Formula & Space group & Case & Method & Remark & Result \\
\hline
Cs2AgFeCl6 & Fm-3m & (110) face, 10.7 Å thick film & HSE06 hybrid DFT & not the ground state & ionization potential 7.06 eV \\
MgZn6O7 & Imm2 & neutral Zn vacancy (site 1 of 3), 28-atom cell & HSE06 hybrid DFT & - & calculated widest gap near the Fermi level 1.551 eV; calculated gap between filled and empty levels 0.278 eV; net spin moment of the cell 2 μB; largest spin moment on one atom 0.450 μB \\